PBE+U run on GeSiO4 [No. 216] finished: average volume per atom = 19.2 Å3/atom
HSEsol run on Pt2ZrTiS8, sheet finished: ionization energy = 6.51 eV
PET-OMat-S (machine-learned potential) run on Pd2In2Bi [P3m1] finished: C44 = 22.06 GPa, Poisson's ratio νH in the Hill approximation = 0.384, polycrystalline P-wave velocity = 3.250 km s⁻¹, transverse wave speed cT in a polycrystalline solid = 1.409 km s⁻¹, ΘD (elastic) = 168.1 K
rigid-ion Morse (force field) run on CuScSn2O6 [No. 146] finished: VRH shear modulus G = 81.83 GPa, Young's modulus (Voigt–Reuss–Hill average) = 206.4 GPa, C11 = 294.9 GPa, C12 = 111.4 GPa, C13 = 76.87 GPa, C33 = 207.0 GPa
DFT-PBE run on monoclinic Lu2O3 [C2/m] finished: ΔHf = -3.48 eV atom⁻¹ [experiment: Lu2O3 (Ia-3): formation enthalpy = -1880 kJ/mol]
vdW-DF-C09 run on Ga2PSb [No. 156] finished: calculated band gap = 0.00 eV
DFT-PBEsol run on MnFePtNi [Pmmm] finished: average volume per atom = 12.3 Å3/atom
GW (G₀W₀@PBEsol) run on SrTiO3 [No. 38], +2% biaxial strain in the (010) plane finished: calculated band gap = 3.79 eV [experiment: unstrained SrTiO3 (perovskite): band gap = 3.2 eV (indirect, approximate)]
PET-OMat-S (machine-learned potential) run on LiPt2In3 [No. 160] finished: min. optical phonon freq. at Γ (imag. as negative) = 41.47 cm^-1
r2SCAN+rVV10 run on MgSn3O4 [No. 99] (remark: without LO-TO splitting) finished: highest optical phonon frequency at Γ = 660 cm^-1
AM05 run on HfZr3N4 [No. 166] finished: electronic density of states near the Fermi level (within about 0.2 eV) = 0.288 states/eV per atom
DFT-r2SCAN run on CdZnSi4O10 [Amm2] finished: ΔHf = -2.42 eV atom⁻¹